Computed values

rhombohedral Sb (0001) surface [R-3m] by r2SCAN+D4 -> surface energy 0.26 J/m^2
mcbirneyite (Cu3V2O8) by r2SCAN+U -> net moment per magnetic atom from an unconstrained noncollinear calculation 0.00 μ_B
Li1 Mg1 O4 V1 [Cmcm] by G0W0@r2SCAN -> calculated difference between the direct and fundamental G0W0 band gaps without excitonic effects 0.17 eV
C4 Re2 Sc1 W2 [P6_3mc] by DFT-r2SCAN -> net magnetic moment μ 0.00 μB per atom
Hf1 O7 Ta2 [C2/c] by DFT-r2SCAN -> calculated smallest valence-to-conduction band separation at the same k-point 3.93 eV
B3 La2 Lu1 N6 [P-1] by r2SCAN+rVV10 -> atomic volume 11.8 Å3/atom
Cu1 I6 O1 Ru2 [Immm] by r2SCAN+rVV10 -> atomic volume 31.2 Å3/atom
Co1 F2 [P-31m] by DFT-HSE06 -> calculated energy gap 4.98 eV
Fe4Sc2O9 [R-3c] by r2SCAN+U -> maximum on-site magnetic moment 4.02 μ_B, saturation magnetisation μ_0M_s 0.00 T, E(lowest non-FM order) − E(FM) -209 meV per magnetic atom
NbNi2As3 [C2/m] by r2SCAN+rVV10 -> calculated energy gap 0.00 eV
Ag1 Ba1 Mo1 P3 [P2] by DFT-r2SCAN (remark: the magnetic order is undecided) -> net magnetic moment μ 0.05 μB per atom
O18 S6 [R-3] by an optimally tuned hybrid (PBE-based) -> min. direct gap minus Eg (optimally tuned hybrid DFT) 0.05 eV, optimally tuned αSR 37.1 %, Wannier spread Ω of the orbital used for tuning 1.07 Å²
Fe1 Ti2 V1 [Fm-3m] by DFT-PBEsol -> atomic volume 13.6 Å3/atom
CuFe2GeC2O4F12 [P-1], (110) surface by r2SCAN+rVV10 -> surface energy 0.45 J/m^2
Fe1 Ir1 Na2 O6 [R3] by r2SCAN+U -> E_form -1.33 eV/atom
Lu2 Mo1 O5 [I4/m] by DFT-r2SCAN -> calculated density 8.65 g/cm³, energy of cohesion 6.61 eV/atom
As2 Cu7 O12 [P-1] by DFT-r2SCAN -> calculated density 5.74 g/cm³, formation energy with respect to competing phases 47 meV/atom, energy of cohesion 4.11 eV/atom
Cr2 Ir3 Ti1 [P6_3/mmc] by DFT-r2SCAN -> maximum on-site magnetic moment 2.35 μ_B, saturation magnetisation μ_0M_s 0.00 T, magnitude of the spin polarization at the Fermi level 0.00 %, E(lowest non-FM order) − E(FM) -149 meV per magnetic atom
In1 O5 Rh1 Ti1 [P2_1/c] by DFT-r2SCAN -> calculated density 6.39 g/cm³, formation energy with respect to competing phases 32 meV/atom, energy of cohesion 5.41 eV/atom
Ga2 S4 Zn1 [P-3m1] by DFT-r2SCAN -> E_form -0.66 eV/atom
As1 Sb1 Zr1 [Pnnm] by r2SCAN+rVV10 -> net magnetic moment μ 0.00 μB per atom
Au1 Co3 [P6_3/mmc] by DFT-r2SCAN -> net magnetic moment μ 1.48 μB per atom
B4 Cr2 Ta1 V3 [I4/m] by DFT-r2SCAN -> calculated density 8.03 g/cm³, formation energy with respect to competing phases 44 meV/atom, energy of cohesion 6.06 eV/atom, density of states at the Fermi level 0.28 per eV per atom
Ba2 Sc2 Se5 [Pnna] by DFT-r2SCAN -> atomic volume 28.9 Å3/atom